Calculated properties

Compound & Space group & Case & expt. & Functional & Remark & Result \\
\hline
tetragonal UAsSb & #129 & neutral missing U atom, 24-atom host supercell, chemical potentials taken from the elemental phases & - & r2SCAN & doubtful: it includes the strain energy of another functional's geometry & E_form 4.35 eV \\
Zr2VSe6 & - & neutral antisite Zr on the vanadium sublattice in a sheet, supercell of 36 atoms & - & r2SCAN & - & DOS near E_F (about ±0.4 eV) 0.259 states/eV per atom; spin polarization around the Fermi energy 73.14 %; total magnetic moment per cell 3.412 μ_B; largest atomic spin magnetic moment 1.362 μ_B \\
tetragonal ReCr2O6 & #136 & (101) facet, 8.0 Å slab & - & HSE06 & - & ionization potential 5.37 eV \\
hexagonal Zr3SnTe8 & #186 & neutral Te interstitial, supercell of 24 atoms & - & PBEsol & - & DOS near E_F (about ±0.4 eV) 0.399 states/eV per atom \\
body-centered cubic V & - & (111) facet, 7.7 Å slab & V (bcc, Im-3m): mean surface energy = 2.5 J/m² & LDA & doubtful: it includes the strain energy of another functional's geometry & specific surface energy 2.95 J/m² \\
orthorhombic TiSiGe & #43 & (010) facet, 10.8 Å slab & - & LDA & doubtful: it includes the strain energy of another functional's geometry & specific surface energy 2.09 J/m² \\
aragonite CaCO3 & - & (001) facet, 11.9 Å slab & - & HISS & - & theoretical minimum vertical band gap 6.361 eV \\
orthorhombic Sr3Pt4Zn4 & #71 & neutral missing Zn atom (3-fold site), 33-atom host supercell, chemical potentials taken from the elemental phases & - & r2SCAN+SOC & doubtful: it includes the strain energy of another functional's geometry & E_form 1.37 eV \\
tetragonal BaMoO4 & - & Cd dopant on a Mo site, 1 in every 4 substituted & - & MVS & - & total magnetic moment per cell 4 μ_B; largest atomic spin magnetic moment 0.755 μ_B \\
Mg3RhCu2In3 & - & thin (10-10)-oriented layer, slab thickness of about 13 Å, indexed in the ordered cell, In atoms nearest the surface replaced with Ga & - & HSE06 & - & theoretical band gap E_g 0.00 eV \\
monoclinic Ru4Ni3 & #12 & (100) facet, 8.5 Å slab & - & HSE06 & - & WF 4.62 eV \\
hexagonal Hf2Fe3Pt & #194 & Au dopant on a Fe site, 1 in every 18 substituted & - & PBEsol & doubtful & DOS near E_F (about ±0.4 eV) 0.970 states/eV per atom; spin polarization around the Fermi energy 1.30 %; total magnetic moment per cell 1.425 μ_B; largest atomic spin magnetic moment 1.689 μ_B \\
orthorhombic Hf2Au8Zn & #71 & (001) facet, 6.3 Å slab & - & SevenNet-0 (machine-learned potential) & - & specific surface energy 1.23 J/m² \\
FeCoAl2 & - & thin (110)-oriented layer, film thickness ~8 Å & - & r2SCAN & doubtful & WF 4.66 eV \\
orthorhombic Lu2S2Te & #71 & (010) facet, 5.2 Å slab & - & PBEsol & - & specific surface energy 0.41 J/m² \\
Sc4AsS4 & I4/m & Ge substituting for As, 1 in 4 & - & LDA & - & DOS near E_F (about ±0.4 eV) 0.329 states/eV per atom \\
Pd3Te & - & thin (110)-oriented layer, ~14 Å thick, outermost Pd replaced by Zr & - & MS-B86bl & doubtful: the cells may differ in a second way, such as a distortion that only some of them made, so their differences needn't come from the stated change & WF 4.37 eV \\
BaIr2In5 & Immm & (100) surface, 10.9 Å film & - & PBEsol & - & specific surface energy 0.97 J/m² \\
orthorhombic ordered V2Al0.75Ga0.25 & #71 & - & - & PET-MAD-S 1.6 (machine-learned potential) & - & heat of formation -0.21 eV atom⁻¹ \\
tetragonal KNaLaNbO5 & #129 & (100) facet, 11.5 Å slab & - & HSE06 & - & mean nearest-neighbour distance 2.086 angstrom; extent of the slab's atomic coordinates along the surface normal 12.43 angstrom; min. internuclear distance 1.804 angstrom \\
rhombohedral Ru2Ni3Cu2 & #160 & (11-20) facet, 5.2 Å slab & - & PBEsol & - & DOS near E_F (about ±0.2 eV) 1.383 states/eV per atom; spin polarization around the Fermi energy -40.32 %; largest atomic spin magnetic moment 0.621 μ_B \\
cubic Pd2AuBi & #225 & (110) facet, 9.3 Å slab & - & PBEsol & - & specific surface energy 0.86 J/m² \\
LiAlP2S6 & - & sheet & - & HSE06 & - & ionization potential 7.19 eV \\
trigonal Ca2PbI6 & #162 & - & - & r2SCAN+D3(BJ) & - & V/N 41.4 Å3/atom \\